Simulation summary

We ran PBEsol on WSiC₂ in P3m1 (under biaxial strain of +0.5% in the (0001) plane) and found that its lattice parameter a is 3.108 Å, its length of lattice vector c is 11.06 Å, its ρ is 8.473 g cm⁻³, its average nearest-neighbor distance is 1.938 Å, its shortest W–neighbor distance in the first coordination shell is 2.002 Å and its maximum first-shell bond length around tungsten is 2.100 Å.
We ran PBE on aluminium arsenate in I4̄ and found that its lattice parameter a is 5.177 Å, its length of lattice vector c is 7.634 Å, its ρ is 2.693 g cm⁻³ and its average nearest-neighbor distance is 1.715 Å. Measurements on AlAsO4 (alarsite, P3121) find a density of 3.32 g/cm³.
We ran PBE on VRuO₄ in Cmmm (under biaxial strain of -1% in the (001) plane) and found that its lattice parameter a is 6.513 Å, its cell parameter along the b axis is 6.607 Å, its length of lattice vector c is 2.826 Å, its ρ is 5.898 g cm⁻³, its average nearest-neighbor distance is 1.912 Å and its shortest V–neighbor distance in the first coordination shell is 1.894 Å.
We ran PBE on TaNbP₂ in Pmm2 (-0.8% uniaxial deformation along [010]) and found that its lattice parameter a is 3.335 Å, its cell parameter along the b axis is 3.309 Å, its length of lattice vector c is 5.775 Å, its ρ is 8.748 g cm⁻³, its average nearest-neighbor distance is 2.538 Å and its shortest Ta–neighbor distance in the first coordination shell is 2.536 Å.